Simulation summary

Task: estimate the an independent-particle absorption spectrum with spin-orbit coupling (r²SCAN, with HSE06's shift) result for Tl2AlF5 in P4/mmm, tetragonal (gap: HSE06, wavelength: 589, thickness: 500).
Answer: calculated height of the onset of absorption above the band gap with spin-orbit coupling 0.08 eV, refractive index at 589 nm with spin-orbit coupling 1.74 and birefringence at 589 nm with spin-orbit coupling 0.053

Q: What does an independent-particle absorption spectrum with spin-orbit coupling (r²SCAN, with HSE06's shift) give for 2H-molybdenum(IV) telluride in P63/mmc, hexagonal (gap: HSE06, wavelength: 589, thickness: 500)?
A: The calculated height of the onset of absorption above the band gap with spin-orbit coupling is 0.26 eV, the refractive index at 589 nm with spin-orbit coupling is 4.71 and the birefringence at 589 nm with spin-orbit coupling is 0.807.